CsNbO6W (space group Cc) was studied in r2SCAN, for one domain at 0 K, where its magnitude of the longitudinal piezoelectric coefficient d33 along c equals 39.4 pC/N.
The (0001) surface plane of In2Sn (space group P-3m1) was studied in r2SCAN+rVV10, where its work function Φ equals 3.99 eV.
CoSe2Zn (space group P-4m2) was studied in DFT-r2SCAN, where its maximum magnetic moment on an individual atom equals 2.30 Bohr magnetons, its saturation magnetization equals 0.00 T and its min(E_non-FM) − EFM equals -126 meV per magnetic atom.
Within DFT-PBEsol, AuLi2 (space group Fm-3m) is found to have a K0 of 31 GPa.
Within DFT-PBEsol, C3NbW3 (space group Pm-3m) is found to have a shear modulus G of 227 GPa and a Young's modulus of 562 GPa.
Within r2SCAN+rVV10, the (131) surface of YHf3S6 (space group C2/m) is found to have a surface formation energy of 0.72 J/m^2.
CF6Hf2N2 (space group P4/mbm) was studied in DFT-r2SCAN, where its calculated density equals 5.05 g/cm^3, its E_hull (compound itself excluded from the hull) equals 32 meV atom⁻¹ and its cohesive energy per atom equals 6.16 eV atom⁻¹.
rutile-type ZrO2 (space group P42/mnm) was studied in DFT-r2SCAN, where its shear modulus G equals 98.8 GPa and its Young's modulus equals 257 GPa. Experimentally, ZrO2 (monoclinic, P21/c) has a shear modulus of 97 GPa (polycrystal, extrapolated to zero porosity). Experimentally, ZrO2 (phase not stated) has a Young's modulus of 200 GPa.
Within r2SCAN+rVV10, InTe3 (space group Cmcm) is found to have a transport spin polarisation Pt (negative for minority spin) of 0.00 %, an RMS Fermi velocity vF,rms of 11.08 10⁵ m/s, a smallest principal value of the plasma frequency tensor of 1.82 eV, an electron mean free path–resistivity product λρ_0 of 18.6 10⁻¹⁶ Ω m², a best-axis ρλ product of 13.1 10⁻¹⁶ Ω m² and a resistivity times electron mean free path along the axis where the product is largest of 85.0 10⁻¹⁶ Ω m².
MoNbO5 (space group Cm) (temperature: 300) was studied in r2SCAN+U (remark: without scattering by spins), where its largest principal value of the r2SCAN+U BTE lattice thermal conductivity tensor at room temperature equals 13.05 W/(m K), its orientation-averaged κph at room temperature with all elements monoisotopic (Boltzmann transport, r2SCAN with a Hubbard U correction) equals 10.24 W/(m K), its lattice thermal conductivity along the a axis at room temperature from the Boltzmann transport equation with r2SCAN+U equals 8.32 W/(m K), its r2SCAN+U phonon thermal conductivity in the b direction at room temperature from the Boltzmann transport equation equals 13.05 W/(m K) and its r²SCAN+U Boltzmann transport lattice thermal conductivity κ_lat along [001] at room temperature equals 9.08 W/(m K).
Within DFT-HSE06, Sn4WO11 (space group P-1) is found to have a theoretical Eg (direct) of 3.65 eV and a theoretical band gap including spin-orbit coupling of 3.65 eV.
Within DFT-PBEsol, B2HoNi2Ru (space group Cmmm) is found to have a calculated density of 9.88 g/cm^3 and a N(EF) of 0.24 per eV per atom.
MoNb3O12PbRb (space group Cm) was studied in DFT-r2SCAN, where its ΔHf equals -2.47 eV atom⁻¹.
NaO2Ti (space group P63/mmc) was studied in DFT-r2SCAN, where its volume equals 10.7 Å³ per atom.
HfPd2S4Se2 (space group P-3m1) was studied in r2SCAN+rVV10, where its calculated density equals 5.84 g/cm^3, its E_hull (compound itself excluded from the hull) equals 68 meV atom⁻¹ and its cohesive energy per atom equals 4.46 eV atom⁻¹.
Within DFT-r2SCAN, the (10-12) surface plane of C3ScW2 (space group P63/mmc) is found to have a surface formation energy of 2.86 J/m^2.
Mo2S4Se2Si (space group C2/m) was studied in optB86b-vdW, where its theoretical Eg (direct) equals 0.27 eV.
Within DFT-r2SCAN, α-KNO3 is found to have a net magnetization of 0.00 μB/atom.
Mo5O8Sr (space group P21/c) (temperature: 900, bands: hse06, doping: 19) was studied in Boltzmann transport with scattering in proportion to the density of states (r2SCAN's bands fitted to HSE06's, with spin-orbit coupling), where its n-type Seebeck coefficient S (10¹⁹ cm⁻³, 900 K, DOS-proportional scattering) equals -347 uV/K and its p-type Seebeck coefficient S (10¹⁹ cm⁻³, 900 K, DOS-proportional scattering) equals -247 uV/K.
CoCsPrS3 (space group Cmcm) was studied in r2SCAN+rVV10 (remark: 4f moments left out), where its net magnetization equals 0.00 μB/atom.
Within DFT-r2SCAN, Cd3Cu9GeSb3Se13 (space group R3) is found to have a net magnetization of 0.00 μB/atom.
Within DFT-r2SCAN, Mo2O6·H2O (space group Cm) is found to have a volume of 12.6 Å³ per atom.
Within r2SCAN+rVV10, Na3Se4 (space group P1) is found to have a calculated density of 3.61 g/cm^3, an E_hull (compound itself excluded from the hull) of 29 meV atom⁻¹ and a cohesive energy per atom of 2.86 eV atom⁻¹.
famatinite-type Ga3InN4 was studied in DFT-r2SCAN, where its calculated density equals 6.38 g/cm^3, its E_hull (compound itself excluded from the hull) equals 37 meV atom⁻¹ and its cohesive energy per atom equals 4.21 eV atom⁻¹.
Within DFT-r2SCAN, Fe2MoSi5 (space group P-4n2) is found to have a volume of 12.7 Å³ per atom.
As4CaIn4Sr (space group P-3m1) was studied in DFT-r2SCAN, where its shear modulus G equals 33 GPa and its Young's modulus equals 83 GPa.
Nb2Ni4O9 (space group P3c1) was studied in r2SCAN+U (remark: the magnetic order is undecided), where its net magnetization equals 0.00 μB/atom.
Within r2SCAN+rVV10, BeS3Si (space group I-42d) is found to have a calculated density of 2.47 g/cm^3, an E_hull (compound itself excluded from the hull) of 41 meV atom⁻¹ and a cohesive energy per atom of 4.48 eV atom⁻¹.
Cu2S2Se2SiZn (space group C2) was studied in Boltzmann equation in r2SCAN, where its wave-like tunneling fraction of the lattice thermal conductivity at room temperature from the Boltzmann transport equation with r2SCAN equals 1.71 %, its lattice thermal conductivity anisotropy ratio κ_max/κ_min at room temperature (BTE, r2SCAN) equals 1.05, its lattice thermal conductivity along the least conductive direction at room temperature (BTE, r2SCAN) equals 5.56 W/(m K), its ⟨Γ/ω⟩ (phonon BTE, r2SCAN, 300 K) equals 2.43 % and its κl,avg (300 K, phonon BTE, r2SCAN) equals 5.69 W/(m K).
InMgRh (space group P42/mmc) was studied in DFT-r2SCAN, where its volume equals 20.2 Å³ per atom.
Within DFT-r2SCAN, Rh5Si3 (space group Pbam) is found to have an RMS Fermi velocity vF,rms of 2.76 10⁵ m/s, an a-axis plasma frequency of 3.06 eV, a plasma frequency for light polarized along b of 2.18 eV and a plasma frequency for light polarized along c of 3.03 eV.
O8Pd3Sn (space group P21/c) was studied in DFT-r2SCAN, where its shear modulus G equals 94 GPa and its Young's modulus equals 244 GPa.